When a neutral missing Pt atom in CaCu5-type SrPt5 is calculated with r2SCAN with the RPA's correction, the V_Pt formation energy (RPA-corrected) is 1.19 eV.